Calculated properties

We ran transition-state theory on r2SCAN+rVV10 (no better than guessing on published processes) on the initial uptake of tetrakis(dimethylamido)hafnium after the inhibitor bis(dimethylamino)dimethylsilane (100 Pa; a full layer wherever it stays) on bare W(110) versus AlN(0001), with NH2 on three in four of the top Al atoms and NH3 on the rest (precursor partial pressure 10 Pa) (remark: this method missed its lab check on sticking probabilities; first steps on ideal surfaces, not a film's selectivity; this approach missed its lab check on selectivity; uptake on W(110) may be too high) and found that its decadic logarithm of the uptake rate ratio r(W(110))/r(AlN) at 150 °C is -10.6, its decadic logarithm of the uptake rate ratio r(W(110))/r(AlN) at 250 °C is -9.0 and its decadic logarithm of the uptake rate ratio r(W(110))/r(AlN) at 350 °C is -8.0.